First-principles data

Na4Pd(PO4)2 (space group C2/m, #12) by r²SCAN → occupation n_4d per Pd atom 8.6, occupied Pd 4d band centre relative to the VBM -1.32 eV, occupation n_3p per P atom 1.1, occupied P 3p band centre relative to the VBM -5.54 eV, occupation n_2p per O atom 5.1, occupied O 2p band centre relative to the VBM -3.38 eV